Crystal	Symmetry	Case	Theory	Remark	Defect formation enthalpy ΔH_f [eV]
trigonal In3AlN2P2	P3m1	neutral V_P center (next to 3 Al and 1 In), 32-atom cell, from the pure elements	TPSS	doubtful: it includes the strain energy of another functional's geometry	3.32
tetragonal YPdZnGe2	I-4m2	neutral Ge_Pd center, 25-atom cell, from the pure elements	PBEsol	-	2.86
hexagonal TiTaAlN	P-6m2	neutral Ti_Ta center, 32-atom cell, from the pure elements	r²SCAN+SOC	-	-1.23
tetragonal Ir3RhIn4	I4/mmm	neutral V_Ir center (8-fold site), 32-atom cell, from the pure elements	PBEsol	-	-0.08
In6PAs5	R3	neutral Cu interstitial, 24-atom cell, from the pure elements	LDA	doubtful: it includes the strain energy of another functional's geometry	1.44
Rb2Na2ThO4	C2/m	neutral O vacancy (3-fold site), 27-atom cell, from the pure elements	mBEEF	doubtful: it includes the strain energy of another functional's geometry	5.94
tetragonal Ba2Sr2Cu	P4/mmm	neutral V_Ba center (12-fold site), 30-atom cell, from the pure elements	PET-OMAD-S (machine-learned potential)	-	0.58
In4GaTe3Se2	C2/m	neutral Ga-on-Se antisite, 30-atom cell, from the pure elements	HSE06	doubtful: it includes the strain energy of another functional's geometry	0.54
monoclinic PbCd3S4	Pm	neutral V_Pb center, 32-atom cell, from the pure elements	PBEsol	-	1.79
tetragonal SrAgSi	I-4m2	neutral Si_Ag center, 30-atom cell, from the pure elements	r2SCAN	-	-0.69
LaPd7	Fm-3m	neutral La interstitial, 32-atom cell, Pd-rich	HSE06	doubtful: it includes the strain energy of another functional's geometry	5.90
Mg2Pt6B	Fm-3m	neutral B vacancy, 36-atom cell, from the pure elements	r2SCAN	-	1.78
trigonal RbLiSiF6	P312	neutral F_i center, 27-atom cell, from the pure elements	HSE06	-	0.81
tetragonal SrCuSi3	I4mm	neutral V_Cu center, 25-atom cell, from the pure elements	PBEsol	-	1.58
Zr6RhSn	Pm-3	neutral Zr-on-Sn antisite, 32-atom cell, from the pure elements	rev-vdW-DF2	doubtful: it includes the strain energy of another functional's geometry	1.61
orthorhombic LaY3As4	Cmmm	neutral V_Y center (site 1 of 2), 48-atom cell, from the pure elements	PET-OMAD-S (machine-learned potential)	-	5.74
tetragonal AuCu2InS4	I-42m	neutral V_Au center, 32-atom cell, from the pure elements	AM05	-	0.65
MgLa14Bi	P4/mmm	neutral Mg-on-La antisite (site 5 of 5), 32-atom cell, from the pure elements	r2SCAN	doubtful: the cells may differ in a second way, such as a distortion that only some of them made, so their differences needn't come from the stated change	-0.04
Cs2TeO2F4	C2/m	neutral O vacancy, 36-atom cell, from the pure elements	HSE06	doubtful: it includes the strain energy of another functional's geometry	0.64
ZrSnS4	-	neutral S-on-Sn antisite in a sheet, 36-atom cell, from the pure elements	PBEsol	-	2.56
tetragonal MgSc14Hf	P4/mmm	neutral V_Sc center (site 5 of 5), 32-atom cell, from the pure elements	r2SCAN	-	1.96
tetragonal AgAlSnTe4	I-4	neutral Ag_Al center, 35-atom cell, from the pure elements	r2SCAN	doubtful: it includes the strain energy of another functional's geometry	2.14
Na2CdBr4	Cmmm	neutral Cd interstitial, 28-atom cell, from the pure elements	PBEsol	-	1.26
tetragonal MgPd2Ag	P4/mmm	neutral V_Ag center, 32-atom cell, from the pure elements	r2SCAN	-	1.52
RaSr3S4	Cmmm	neutral Sr interstitial, 32-atom cell, from the pure elements	HSE06	doubtful: it includes the strain energy of another functional's geometry	4.48
monoclinic NbSnPt2S8	C2/m	neutral V_S center (site 3 of 4), 24-atom cell, from the pure elements	optB88-vdW	-	2.38
monoclinic TaNb7As3P5	C2	neutral V_Nb center (site 1 of 4), 32-atom cell, from the pure elements	WC	doubtful: it includes the strain energy of another functional's geometry	4.37
monoclinic AuAg6In2	C2/m	neutral V_In center, 36-atom cell, from the pure elements	SOGGA	doubtful: it includes the strain energy of another functional's geometry	1.80
monoclinic Sn3PtS4Se4	Pm	neutral V_S center (site 1 of 4), 24-atom cell, from the pure elements	HSE06+D3(BJ)	doubtful: it includes the strain energy of another functional's geometry	1.95
cubic RhCoZnGa	F-43m	neutral V_Ga center, 32-atom cell, from the pure elements	r2SCAN	doubtful	3.46
tetragonal KNaMg2P2	P4mm	neutral V_P center (site 1 of 2), 24-atom cell, from the pure elements	HSE06	doubtful: it includes the strain energy of another functional's geometry	3.64
tetragonal ordered Sr0.8Ca0.2S	I4/mmm	neutral H_i center, 30-atom cell, from the pure elements	r2SCAN	-	2.00